According to r2SCAN, Ni2PdSi (P4/mmm) has a density of 8.94 g/cm³, an energy above competing phases of 144 meV/atom, a cohesive energy of 4.87 eV/atom and a states at Fermi level of 0.46 per eV per atom.
According to Boltzmann transport with scattering in proportion to the density of states (r2SCAN's bands fitted to HSE06's, with spin-orbit coupling), CdBe₂Se₃ (No. 43) (temperature: 900, bands: hse06, doping: 20) has a Seebeck coefficient with 10²⁰ electrons per cm³ at 900 K, with scattering in proportion to the density of states of -105 μV/K and a Seebeck coefficient with 10²⁰ holes per cm³ at 900 K, with scattering in proportion to the density of states of 176 μV/K.
According to Boltzmann equation in the hybrid HSE06, TaNbO₅ (No. 62) has a mean width of the phonons, as a share of their frequency, at 300 K by the Boltzmann equation in HSE06 of 9.27 %.
According to r2SCAN, cubic Laves phase lanthanum dialuminide has a volume of 22 Å³ per atom.